| Formula | Case | Functional | Remark | Relative energy E_rel with the polar configuration as reference [meV per 4-atom cell] |
|---|---|---|---|---|
| an SnS-type monolayer of SnSiS2 (Si and S above, Sn and S below) | in a form with the cell's two metals shifted opposite ways, on the polar form's lattice | r²SCAN | not checked against measurements; the gap closes away from the polar form, so it's sensitive to the k-mesh | 256.62 |
| SnS-type SnTe monolayer | at -2% strain along the armchair axis with the other axis held, in a form that is relaxed from a start with the two planes slid opposite ways, and the metals close together between the chalcogens, on the polar form's lattice | PBEsol | not checked against measurements; the gap closes, so it's sensitive to the k-mesh; it has no polar well | 267.88 |
| 2D PbGeSe2 (SnS prototype), top Ge+Se, bottom Pb+Se | paraelectric phase, fully relaxed | r²SCAN | not checked against measurements | 159.50 |
| SnS-type Si2SeTe monolayer, SiSe side up and SiTe side down | PE phase, fixed FE cell | r2SCAN+rVV10 | not checked against measurements; the gap closes away from the polar form, so it's sensitive to the k-mesh | 406.57 |
| single layer of SnS-type PbGeSSe with Ge and Se in the upper sublayer and Pb and S in the lower sublayer | in a form that is relaxed from a start with the two planes slid opposite ways, and the metals close together between the chalcogens, on the polar form's lattice | r²SCAN | not checked against measurements | 332.07 |
| SnS-type SnSe monolayer | at -2% strain along the armchair axis with the other axis held, in a form that is relaxed from a start with the two planes slid opposite ways, and the metals close together between the chalcogens, on the polar form's lattice | r2SCAN+rVV10 | not checked against measurements | 259.69 |
| SnS-type Si2STe monolayer, SiS side up and SiTe side down | PE phase, fixed FE cell | r²SCAN | not checked against measurements; the gap closes away from the polar form, so it's sensitive to the k-mesh | 1025.09 |
| SnS-type Sn2SeTe monolayer, SnSe side up and SnTe side down | PE phase, fixed FE cell | r²SCAN | not checked against measurements | 157.49 |
| single layer of SnS-type PbSnSSe with Sn and S in the upper sublayer and Pb and Se in the lower sublayer | PE phase, fixed FE cell | HSE06 on r2SCAN+rVV10 geometries | not checked against measurements | 101.71 |
| single layer of SnS-type SnS | at +2% strain along the armchair axis with the other axis held, in a form that is relaxed from a start with the two planes slid opposite ways, and the metals close together between the chalcogens, on the polar form's lattice | PBEsol | not checked against measurements | 384.29 |
| 2D SnSiSe2 (SnS prototype), top Si+Se, bottom Sn+Se | PE phase, fixed FE cell | LDA | not checked against measurements | 125.29 |
| 2D SnSiTe2 (SnS prototype), top Si+Te, bottom Sn+Te | in a form that is relaxed from a start with the two planes slid opposite ways, and the metals close together between the chalcogens, on the polar form's lattice | r2SCAN+rVV10 | not checked against measurements | -306.05 |
| SnS-type Ge2SSe monolayer, GeS side up and GeSe side down | in a form with the cell's two metals shifted opposite ways, on the polar form's lattice | r²SCAN | not checked against measurements; the gap closes away from the polar form, so it's sensitive to the k-mesh | 240.43 |
| single layer of SnS-type SnSiSSe with Si and S in the upper sublayer and Sn and Se in the lower sublayer | PE phase, fixed FE cell | r²SCAN | not checked against measurements; the gap closes away from the polar form, so it's sensitive to the k-mesh | 1250.43 |
| SnS-type Pb2STe monolayer, PbS side up and PbTe side down | displacement oriented along the diagonal, cell and atoms relaxed | LDA | not checked against measurements | 7.21 |
| 2D SiGeS2 (SnS prototype), top Si+S, bottom Ge+S | in a form with the cell's two metals shifted opposite ways, on the polar form's lattice | LDA | not checked against measurements; the gap closes away from the polar form, so it's sensitive to the k-mesh | 278.99 |